Simulation summary

ScNiSi₃ [Cmmm], r2SCAN-optimized geometry with lattice parameters c < a < b by DFT (r2SCAN) => a-axis ρ₀λ figure of merit in the constant-mean-free-path approximation 14.3 ×10⁻¹⁶ Ω m², b-axis ρ₀λ figure of merit in the constant-mean-free-path approximation 47.1 ×10⁻¹⁶ Ω m², (ρ₀λ)_c, constant mean free path 15.2 ×10⁻¹⁶ Ω m², constant-mean-free-path ρλ (harmonic mean over the three principal axes) 19.1 ×10⁻¹⁶ Ω m²